Formula & Case & Functional & Remark & Result \\
\hline
reaction Ir(cyclo[CH2CH2CHCHCH2CHCHCH])(Cp)* → Ir(Cp)* + cyclo[CH2CH2CHCHCH2CHCHCH]* on Ir(100) & - & optB88-vdW//rev-vdW-DF2 & the same calculation in rev-vdW-DF2 missed its lab check; an adsorbate's ring lies on the surface, and has nearly left its metal; a much lower path may exist; an earlier saddle may be higher & reaction barrier measured from the adsorbed reactant 1.39 eV \\
elementary step BHOC(CF$_3$)(CHC(CF$_3$)(O))* → BOC(CF$_3$)(CHC(CF$_3$)(O))* + H* over the Rh(100) slab & - & RPBE//rev-vdW-DF2 & - & reaction barrier measured from the adsorbed reactant 0.30 eV \\
reaction Ru(Me-amd)2(CO)2* → Ru(Me-amd)2(CO)* + CO* on Ru(0001) & Me-amd: N,N'-dimethylacetamidinate & RPBE//rev-vdW-DF2 & the barrier may be far too high, as the path may not begin at the reactant's lowest pose & reaction barrier measured from the adsorbed reactant 0.36 eV; saddle-point energy with respect to the gaseous reactant -0.43 eV \\
CHCHCCH(ads) → CHCCH(ads) + CH(ads) on Mo/Si-terminated t-MoSi$_2$(110) & - & RPBE//rev-vdW-DF2 & - & reaction barrier measured from the adsorbed reactant 1.55 eV \\
reaction Mo(N(CH3)2)4* → Mo(N(CH3)2)3* + N(CH3)2* on Mo(321) precovered with 5.4 CH3 per nm² & 1.67 nm² surface supercell & r2SCAN+rVV10//rev-vdW-DF2 & the same calculation in rev-vdW-DF2 missed its lab check on clean surfaces' barriers; the layer rearranges into a higher form than its reference, and a lower one may exist; the search may have missed a lower arrangement of the layer & reaction barrier measured from the adsorbed reactant 0.08 eV; saddle-point energy with respect to the gaseous reactant -2.48 eV \\
CoCl$_2$* dissociation to CoCl* + Cl* on the (111) face of Si-terminated CoSi$_2$ carrying 5.4 CH$_3$ per nm² & 1.12 nm² surface supercell & rev-vdW-DF2 & this method missed its lab check on clean surfaces' barriers; the surface itself rearranges; the layer rearranges into a lower form than its reference; the saddle has no imaginary mode on a rigid slab & reaction barrier measured from the adsorbed reactant 0.56 eV; transition-state energy relative to the separately adsorbed products 0.95 eV \\